Computed values

| compound | system | theory | remark | result |
|---|---|---|---|---|
| α-cristobalite SiO2(101) with single silanols (one OH per surface Si) at 4.9 per nm² | reaction O-SiH2I* + O3 → O-SiHI(OOOH)* (oxidant's insertion; following O-H* + SiH2I2 → O-SiH2I* + HI; the grafted Si is bonded to one O of the surface), A = 1.63 nm² per surface cell | ωB97M-V//r²SCAN+rVV10 | not checked against measurements | E_ads before reaction (negative = bound) -0.08 eV; E(product) − E(separated reactants) -4.02 eV |
| gas-phase reaction FeCp(SiH3)(CO)2 → FeCp(CO)2 + SiH3 | - | PBE0-D3(BJ) | not checked against measurements | bond-breaking enthalpy at 298 K 236.3 kJ mol⁻¹; reaction entropy at 298 K and 1 bar 182 J/(mol K) |